r²SCAN predicts that ScNaO<sub>2</sub> (No. 15) has a net moment of 0.00 μB per atom. r2SCAN+rVV10 predicts that the Mo<sub>2</sub>SrN<sub>3</sub> (10-11) surface (No. 160) has a surface energy of 1.43 J/m². r2SCAN+rVV10 predicts that a (001) slab of LuOBr (lutetium oxybromide) (No. 129) has a surface energy of 0.15 J/m². PET-OMat corrected by r2SCAN+rVV10, by classical dynamics predicts that MgErNaCl<sub>6</sub> (No. 5) (element: Na, temperature: 600, vacancies: 2) (remark: an upper limit) has a log10 of Na's tracer diffusion coefficient (or its upper limit) at 600 K with 2% of its sites empty, in dynamics under a potential corrected by DFT of -7.97 cm²/s and a log ionic conductivity of Na (or its upper limit) at 600 K with 2% of its sites empty of -3.86 log₁₀ of S/cm. r2SCAN+rVV10 predicts that Th<sub>2</sub>KC<sub>2</sub>Te<sub>2</sub> (No. 12) has an energy of formation of -1.05 eV per atom. HSE06+D3 gives Al<sub>4</sub>GeAs<sub>2</sub>I<sub>2</sub> (No. 20) a volume of 26.7 Å³ per atom. r2SCAN+rVV10 gives CoRhO<sub>4</sub>H<sub>2</sub> (No. 8) an energy of formation of -1.09 eV per atom. PBE predicts that LaNi2P2 (I4/mmm) has an energy of formation of -1.01 eV per atom. r2SCAN with spin-orbit coupling, ΔSCF scaled to measurement gives SrCsH<sub>3</sub> (No. 221) (ion: Bi3+) an energy of Bi³⁺'s A band in absorption of 2.64 eV. r²SCAN gives K2CN2 (C2/m) an energy of formation of -0.60 eV per atom. r²SCAN gives fluorite-type platinum dialuminide a density of 8.04 g/cm³, an energy above competing phases of -30 meV/atom, a cohesive energy of 5.25 eV/atom and a states at Fermi level of 0.38 per eV per atom. Measurements on it find a density of 7.963 g/cm³ (X-ray). r²SCAN predicts that ULaSe<sub>2</sub> (No. 166) has a density of 8.16 g/cm³, an energy above competing phases of 10 meV/atom, a cohesive energy of 5.45 eV/atom and a states at Fermi level of 0.68 per eV per atom.